decomposition of adsorbed CHOH to adsorbed CH and adsorbed OH on the Mo(110) surface was studied in rev-vdW-DF2 (remark: not checked against measurements), where its ΔE<sub>r</sub> (each adsorbed species calculated separately) equals -2.20 eV. the elementary step SiCl<sub>4</sub>* → SiCl<sub>3</sub>* + Cl* on the Si termination of tetragonal MoSi<sub>2</sub>(112) at 12.1 nm⁻² O precoverage (surface cell area 1.24 nm²) was studied in r2SCAN+rVV10//rev-vdW-DF2 (remark: not checked against measurements; the surface itself rearranges; the layer rearranges into a lower form than its reference; the layer has a lower arrangement that the search missed; may include a further rebuilding of the surface), where its ΔE<sub>r</sub> (each adsorbed species calculated separately) equals -0.29 eV. Within r2SCAN+rVV10, the reaction H(g) + F* → HF(g) (abstraction by a radical) at a surface Ge atom on Ge(111):F (1.25 nm² surface cell) (remark: not checked against measurements) is found to have an E<sub>rxn</sub> (separated products vs. separated reactants) of -1.37 eV. Within RPBE//rev-vdW-DF2, the elementary step HCOOH* + I* → HCOO* + HI* on Cu(111) (remark: not checked against measurements) is found to have a ΔE<sub>r</sub> (each adsorbed species calculated separately) of 1.28 eV. Within HSE06-D3(BJ)//r2SCAN+rVV10, the reaction O-[C4H12NSi]* + MoCl5 → O-MoCl4* + [C4H12NSi]Cl at a full inhibitor layer of bis(dimethylamino)dimethylsilane (bound by SiMe2(NMe2)2 + H* → SiC4H12N* + C2H7N; 2.1 per nm²) on OH-terminated amorphous SiO<sub>2</sub> (4.1 OH nm⁻²) (1.45 nm² supercell) (remark: not checked against measurements; its electronic state is in doubt; one patch of a glass that a learned potential made; the slab has a lower form) is found to have a reaction energy to the adsorbed products, relative to the separated reactants of 0.21 eV and a reaction energy including product desorption, relative to the separated reactants of 0.60 eV. CH<sub>2</sub>N_ad → CH<sub>2</sub>_ad + N_ad on PtSi (011) (Si-terminated, axes b < a < c) was studied in RPBE//rev-vdW-DF2 (remark: not checked against measurements; the surface itself rearranges), where its ΔE<sub>r</sub> (each adsorbed species calculated separately) equals 1.35 eV. Within optB88-vdW//rev-vdW-DF2, the loss of one H atom from adsorbed CH<sub>3</sub>CH to the Ir(111) surface, leaving CH<sub>3</sub>C* and H* (remark: not checked against measurements) is found to have a ΔE<sub>r</sub> (each adsorbed species calculated separately) of -0.91 eV. the reaction Si2* → 2 Si* on Si-terminated CoSi2(111) was studied in rev-vdW-DF2 (remark: not checked against measurements), where its ΔE<sub>r</sub> (each adsorbed species calculated separately) equals -0.39 eV. SiIN(CH<sub>3</sub>)<sub>2</sub>_ad → N(CH<sub>3</sub>)<sub>2</sub>_ad + SiI_ad on ZrSi<sub>2</sub>(021) (Si-term., c < a < b) was studied in r2SCAN+rVV10//rev-vdW-DF2 (remark: not checked against measurements), where its ΔE<sub>r</sub> (each adsorbed species calculated separately) equals -0.78 eV. Within r2SCAN+rVV10//rev-vdW-DF2, CH<sub>3</sub>NH<sub>2</sub>(ads) → CH<sub>2</sub>NH<sub>2</sub>(ads) + H(ads) on RhAl(110) with mixed Al/Rh termination (remark: not checked against measurements) is found to have a ΔE<sub>r</sub> (each adsorbed species calculated separately) of 0.09 eV. The reaction Cl* + H* → HCl(g) (recombinative desorption) at the two atoms of one dimer (Si-Cl and Si-H) on Si(001) 2×1 surface, H-terminated away from the reaction site, with one C atom in the nearest top-layer site of the same kind not bonded to the reaction site (2.36 nm² surface cell) was studied in rev-vdW-DF2//r2SCAN+rVV10 (remark: not checked against measurements), where its reaction energy with products at infinite separation equals 2.79 eV, its ΔE(ads. products), pre-desorption reaction energy equals 2.53 eV and its desorption energy of the gaseous product equals 0.26 eV. Within rev-vdW-DF2//r2SCAN+rVV10, the reaction RuCpEt(CO)2 → Ru(C5H5)Et(CO)* + CO (RuCpEt(CO)2 = dicarbonyl(cyclopentadienyl)(ethyl)ruthenium) at a full inhibitor layer of acetic acid (bound by AcOH + NH2* → C2H3O2* + NH3; 4.3 per nm²), less one molecule per cell, on amorphous Si3N4 with 4.3 NH2 and 4.3 NH per nm² (1.16 nm² cell) (remark: not checked against measurements; its edge-sharing tetrahedra may be unusually reactive; one patch of a glass that a learned potential made; the slab has a lower form) is found to have a reaction energy to the adsorbed products, relative to the separated reactants of 1.24 eV. Within optB88-vdW//rev-vdW-DF2, the reaction RuCl(CO)3* + AlH3Cl* → RuHCl(CO)3* + AlH2Cl* on Al-terminated RuAl(100) (remark: this method puts whole depositions too far uphill) is found to have a ΔE<sub>r</sub> (each adsorbed species calculated separately) of 0.55 eV. Within rev-vdW-DF2 on r2SCAN+rVV10 geometries, the reaction Si-N + NH3 → Si-NH2 + H-N of one molecule with one Si-N bond in amorphous Si<sub>4</sub>O<sub>5</sub>N<sub>2</sub> network (average of 3 typical bonds) (remark: the same calculation in r2SCAN+rVV10 missed its lab check on reaction energies; a learned potential made the glass; at some sites the attacked bond doesn't fully break) is found to have a Δ<sub>r</sub>E relative to the infinitely separated molecule and glass, negative if exoergic of 1.81 eV. cleavage of oxygen from surface-bound OSiO, with SiO and O both staying adsorbed, on Mo<sub>3</sub>Si(110) terminated by silicon was studied in r2SCAN+rVV10//rev-vdW-DF2 (remark: not checked against measurements), where its ΔE<sub>r</sub> (each adsorbed species calculated separately) equals 0.58 eV. Within RPBE//rev-vdW-DF2, the loss of one H atom from adsorbed CoH(PF<sub>3</sub>) to the Co(0001) surface, leaving Co(PF<sub>3</sub>)* and H* (remark: this method puts whole depositions too far uphill; a ligand is bound by another atom than usual; a bond is so stretched that an adsorbate may be little more than its pieces) is found to have a ΔE<sub>r</sub> (each adsorbed species calculated separately) of -0.16 eV.